First-principles data

Compound & Symmetry & System & Functional & Remark & Transverse orbital magnetoresistance Δρ/ρ (averaged over three axes, with field times mean free path at 100 T nm) [%] & Transverse orbital magnetoresistance Δρ/ρ (averaged over three axes, with field times mean free path at 1000 T nm) [%] & Longitudinal orbital magnetoresistance Δρ/ρ (averaged over three axes, with field times mean free path at 100 T nm) [%] & Longitudinal orbital magnetoresistance Δρ/ρ (averaged over three axes, with field times mean free path at 1000 T nm) [%] \\
\hline
D0c AlPt$_3$ & - & geometry optimized at the r²SCAN level & LAK + Boltzmann transport with a constant mean free path & not checked against measurements; the lattice has imaginary phonons at 295 K in one or more functionals & 1.6 & 32 & 0.89 & 19 \\
Cr3Si-type RhNb$_3$ & - & geometry optimized at the r²SCAN level & LAK + Boltzmann transport with a constant mean free path & not checked against measurements & 1.4 & 28 & 0.73 & 5.7 \\
Rh6Sn5B2 & P-62m & r2SCAN structure & r²SCAN + Boltzmann transport with a constant mean free path & not checked against measurements & 3.6 & 81 & 1.9 & 19 \\
CrB-type YSi & Cmcm & r2SCAN structure, axes c < a < b & r²SCAN + Boltzmann transport with a constant mean free path & not checked against measurements & 0.64 & 29 & 0.36 & 18 \\
LaNiZn intermetallic & P$\bar{6}$2m & geometry optimized at the r²SCAN level & HSE06 + Boltzmann transport with a constant mean free path & not checked against measurements & 3.1 & 59 & 1.6 & 26 \\
Pd$_5$Ga$_3$ intermetallic & Pbam & relaxed using the r2SCAN functional, c the shortest axis and b the longest & r²SCAN + Boltzmann transport with a constant mean free path & not checked against measurements & 2.4 & 51 & 1.5 & 23 \\
LiCa$_2$Si$_3$ (lithium calcium silicide) & Pnnm & relaxed using the r2SCAN functional, c the shortest axis and b the longest & r²SCAN + Boltzmann transport with a constant mean free path & not checked against measurements & 1.2 & 66 & 0.60 & 17 \\
Nb$_5$Si$_3$ (niobium silicide) & I4/mcm & geometry optimized at the r²SCAN level & HSE06 + Boltzmann transport with a constant mean free path & not checked against measurements & 3.4 & 66 & 1.8 & 27 \\
LaMg$_4$Cu intermetallic & P$\bar{6}$2m & geometry optimized at the r²SCAN level & LAK + Boltzmann transport with a constant mean free path & not checked against measurements & 4.7 & 93 & 2.6 & 37 \\
La$_2$RhIn$_8$ intermetallic & P4/mmm & geometry optimized at the r²SCAN level & PBEsol + Boltzmann transport with a constant mean free path & not checked against measurements & 3.8 & 73 & 1.7 & 24 \\
LaAuBi$_2$ intermetallic & P4/nmm & geometry optimized at the r²SCAN level & LAK + Boltzmann transport with a constant mean free path & not checked against measurements; without dispersion, so weakly bound layers or chains may lie too far apart & 3.3 & 87 & 1.6 & 24 \\
BaSi2 & P6/mmm & r2SCAN structure & HSE06 + Boltzmann transport with a constant mean free path & not checked against measurements; the lattice has imaginary phonons at 295 K in one or more functionals & 1.2 & 47 & 0.85 & 29 \\
Ni3Sn & P63/mmc & r2SCAN structure & r²SCAN + Boltzmann transport with a constant mean free path & not checked against measurements & 1.2 & 32 & 0.63 & 14 \\
TiRe & Pm-3m & r2SCAN structure & r²SCAN + Boltzmann transport with a constant mean free path & not checked against measurements & 0.32 & 11 & 0.079 & 1.9 \\
Zr5CuSn3 & P63/mcm & r2SCAN structure & r²SCAN+SOC + Boltzmann transport with a constant mean free path & not checked against measurements & 3.5 & 61 & 1.6 & 24 \\
α-MgPd3 & I4/mmm & r2SCAN structure & r²SCAN+SOC + Boltzmann transport with a constant mean free path & not checked against measurements & 2.2 & 53 & 0.80 & 16 \\